Calculated properties

L12 Ni3Ge (space group Pm-3m), (111) surface by r²SCAN → E_vac − EF 4.9 eV
YS2 (space group P21/c) by r²SCAN (remark: no self-trapped carrier was found) → self-trapping energy EST of a hole 0.00 eV
Cd15PdO8Te8 (space group C2) by r²SCAN → density 6.50 g/cm3, energy relative to competing phases 176 meV per atom, cohesion energy 2.63 eV/atom
Mn2In2O7 (space group Fd-3m), (211) surface by r²SCAN → surface energy γ 1.8 J/m²